reaction N2H4* → 2 NH2* on Ru(0001) precovered with 1.9 chd per nm², 1.59 nm² cell, chd: 1,3-cyclohexadiene; rev-vdW-DF2 (remark: this method missed its lab check on clean surfaces' barriers; any barrier to entering the layer is left out); energy of the transition state relative to the gas-phase reactant: -0.99 eV
loss of one H atom from adsorbed (CH3)3CNH2 to the Mo(110) surface, leaving CH3C(CH2)(CH3)NH2* and H*, at a C6H6 precoverage of 1.7 per nm², periodic surface cell of 1.75 square nanometres; RPBE//rev-vdW-DF2 (remark: any barrier to entering the layer is left out); energy of the transition state relative to the gas-phase reactant: 0.98 eV